At the rev-vdW-DF2 on r²SCAN+rVV10 geometries level, the reaction Si-O + H2O → Si-OH + H-O of one molecule with one Si-O bond in amorphous SiO2 network (one site picked for a low-lying product, d(Si–O) = 1.65 Å, ∠Si–O–Si = 157°, attacked Si bound to 4 O, leaving O to 2 Si) (remark: barely checked against measurements; a learned potential made the glass; probably about 0.2 eV too low, to judge by coupled cluster on molecules) shows a barrier height ΔE‡ relative to the infinitely separated molecule and glass of 0.50 eV and a barrier to reaction from the molecule's energetically most favourable state beside the bond of 0.41 eV.
According to rev-vdW-DF2//r²SCAN+rVV10, the reaction Ru(tmm)(CO)3 → C7H5O3Ru* + H* (by C-H scission; Ru(tmm)(CO)3 = tricarbonyl(trimethylenemethane)ruthenium) at a full inhibitor layer of ethanol (bound by EtOH → C2H5O* + ½ H2; 6.7 per nm²), less one molecule per cell, on clean tungsten (110) surface (slab cell with a surface area of 1.48 nm²) (remark: not checked against measurements; other bonds change too; the inhibitors move aside, over an unknown barrier; the reference layer relaxed to a lower form) has an ETS − E(separated reactants) of 0.69 eV, an energy barrier with respect to the adsorbed state of 0.92 eV, a TS energy on the inhibited surface relative to that on the uninhibited surface, each at its best site of 5.69 eV and a reaction energy to the adsorbed products, relative to the separated reactants of 0.31 eV.
At the rev-vdW-DF2//r²SCAN+rVV10 level, the reaction [C2H5O]* + Ru(EtCp)2 → EtCp* + [C2H5O]Ru(EtCp) (Ru(EtCp)2 = bis(ethylcyclopentadienyl)ruthenium) at a full inhibitor layer of ethanol (bound by EtOH → C2H5O* + ½ H2; 5.7 per nm²) on clean ruthenium (0001) surface (slab cell with a surface area of 1.57 nm²) (remark: not checked against measurements; from a constrained structure, not a true saddle; the top may be a constrained point on the way into the layer) shows an ETS − E(separated reactants) of 2.66 eV.
According to HSE06-D3(BJ)//r²SCAN+rVV10, the reaction [C2H3O2]* + MoO2Br2 → Br* + [C2H3O2]MoO2Br at a full inhibitor layer of acetic acid (bound by AcOH + NH2* → C2H3O2* + NH3; 4.3 per nm²), less one molecule per cell, on amorphous Si3N4 film surface with NH2 and NH site densities of 4.3 and 4.3 nm⁻², respectively (slab cell with a surface area of 1.16 nm²) (remark: not checked against measurements; from a constrained structure, not a true saddle; its edge-sharing tetrahedra may be unusually reactive; one patch of a glass that a learned potential made; the slab has a lower form) has an ETS − E(separated reactants) of 0.63 eV and an energy barrier with respect to the adsorbed state of 2.13 eV.